DFT results

Crystal	Case	Theory	Remark	Result
bare (110) surface of RuAl	ordered monolayer of the carboxylic acid C7H5F9O2 (R-COOH → RCOO* + ½ H2, R = 1H,1H,2H,2H-perfluorohexyl), 2.66 molecules per nm², 1 per cell	r2SCAN+rVV10 on rev-vdW-DF2 geometries	not checked against measurements; r2SCAN+rVV10's magnetism here may be an artefact	SAM formation energy per molecule vs the unfunctionalized surface and gas-phase precursor (negative if exothermic) -1.72 eV; substrate work function before coating 4.81 eV
clean Ru(0001)	ordered monolayer of the thiol C6H6S (R-SH → RS* + ½ H2, R = phenyl), 3.17 molecules per nm², 1 per cell	r2SCAN+rVV10 on rev-vdW-DF2 geometries	not checked against measurements; a ring has leant over, and binds through its carbons	SAM formation energy per molecule vs the unfunctionalized surface and gas-phase precursor (negative if exothermic) -2.98 eV
bare TiN(100)	ordered monolayer of the phosphonic acid C11H25O4P (R-PO(OH)2 → RPO3H* + ½ H2, R = 11-hydroxyundecyl), 4.48 molecules per nm², 2 per cell	BEEF-vdW on rev-vdW-DF2 geometries	not checked against measurements	SAM formation energy per molecule vs the unfunctionalized surface and gas-phase precursor (negative if exothermic) -3.37 eV; substrate work function before coating 3.14 eV
hydroxylated rutile SnO2(110), with 4.7 terminal OH and 4.7 bridging OH per nm²	ordered monolayer of the aminosilane C12H29NSi (O-H* + R-SiMe2(NMe2) → O-SiMe2R* + HNMe2, R = octyl), 3.11 molecules per nm², 2 per cell	rev-vdW-DF2	not checked against measurements; sensitive to the slab's thickness	SAM formation energy per molecule vs the unfunctionalized surface and gas-phase precursor (negative if exothermic) -0.66 eV; grafting energy per unit area from the vapour onto the ungrafted surface (negative = favourable) -2.0 eV/nm²
pristine (10-10) surface of wurtzite ZnO	ordered monolayer of the alcohol C12H26O (R-OH → RO* + H*, R = dodecyl, H* on a surface anion), 4.47 molecules per nm², 3 per cell	rev-vdW-DF2	not checked against measurements; protons moved, so the layer isn't quite the equation's product	SAM formation energy per molecule vs the unfunctionalized surface and gas-phase precursor (negative if exothermic) -2.27 eV; grafting energy per unit area from the vapour onto the ungrafted surface (negative = favourable) -10.2 eV/nm²
clean Cu(100)	ordered monolayer of the alcohol C4H10O (R-OH → RO* + ½ H2, R = butyl), 3.94 molecules per nm², 1 per cell	rev-vdW-DF2	not checked against measurements	SAM formation energy per molecule vs the unfunctionalized surface and gas-phase precursor (negative if exothermic) -0.66 eV; grafting energy per unit area from the vapour onto the ungrafted surface (negative = favourable) -2.6 eV/nm²; substrate work function before coating 4.81 eV
Si(110):H (1 H per topmost Si)	ordered monolayer of the alkyne C8H6 (Si-H* + R-C≡CH → Si-CH=CHR*, R = phenyl), 3.19 molecules per nm², 2 per cell	r2SCAN+rVV10 on rev-vdW-DF2 geometries	not checked against measurements	SAM formation energy per molecule vs the unfunctionalized surface and gas-phase precursor (negative if exothermic) -2.50 eV
β-Si3N4(0001) surface bearing 6.0 OH and 6.0 NH per square nanometer	ordered monolayer of the silanetriol C12H25F3O3Si (O-H* + R-Si(OH)3 → O-Si(OH)2R* + H2O, R = 12,12,12-trifluorododecyl), 2 molecules per nm², 1 per cell	r2SCAN+rVV10 on rev-vdW-DF2 geometries	not checked against measurements; the silanes aren't cross-linked; the uncoated surface has a lower, rebuilt form	SAM formation energy per molecule vs the unfunctionalized surface and gas-phase precursor (negative if exothermic) -1.59 eV
clean W(110)	ordered monolayer of the phosphonic acid C6H7O3P (R-PO(OH)2 → RPO3H* + ½ H2, R = phenyl), 4.04 molecules per nm², 2 per cell	r2SCAN+rVV10 on rev-vdW-DF2 geometries	not checked against measurements; a ring has leant over, and binds through its carbons; a proton has passed between the heads, so the equation gives their average form	SAM formation energy per molecule vs the unfunctionalized surface and gas-phase precursor (negative if exothermic) -3.52 eV
bare (110) surface of NiAl	ordered monolayer of the carboxylic acid C12H22O2 (R-COOH → RCOO* + ½ H2, R = undec-10-enyl), 4.33 molecules per nm², 1 per cell	optB88-vdW on rev-vdW-DF2 geometries	not checked against measurements	SAM formation energy per molecule vs the unfunctionalized surface and gas-phase precursor (negative if exothermic) -2.87 eV
clean Au(111)	ordered monolayer of the carboxylic acid C13H10O2 (R-COOH → RCOO* + ½ H2, R = biphenyl-4-yl), 3.43 molecules per nm², 1 per cell	optB88-vdW on rev-vdW-DF2 geometries	not checked against measurements; without the herringbone reconstruction	SAM formation energy per molecule vs the unfunctionalized surface and gas-phase precursor (negative if exothermic) -0.60 eV
unpassivated (110) face of rutile-structured TiO2	ordered monolayer of the alcohol C10H5F17O (R-OH → RO* + H*, R = 1H,1H,2H,2H-perfluorodecyl, H* on a surface anion), 2.61 molecules per nm², 1 per cell	r2SCAN+rVV10 on rev-vdW-DF2 geometries	not checked against measurements; sensitive to the slab's thickness	SAM formation energy per molecule vs the unfunctionalized surface and gas-phase precursor (negative if exothermic) -2.07 eV